rSCAN run on Ta2TiCr3P3 (space group Amm2) finished: density of states N(E) averaged over approximately EF ± 0.4 eV = 0.444 states/eV per atom
BEEF-vdW run on 3R-niobium diselenide, Se-site S (SSe) (site 1 of 2), 1 in 32 (remark: doubtful: the cells may differ in a second way, such as a distortion that only some of them made, so their differences needn't come from the stated change) finished: density of states N(E) averaged over approximately EF ± 0.4 eV = 0.692 states/eV per atom
DFT-LDA run on Y8GaSb3Te4 (space group R-3m), neutral Ga-on-Sb antisite (GaSb), 32-atom cell finished: density of states N(E) averaged over approximately EF ± 0.4 eV = 0.336 states/eV per atom
r²SCAN run on Cu3Ru3Ir2 (space group P-3m1) finished: density of states N(E) averaged over approximately EF ± 0.4 eV = 0.803 states/eV per atom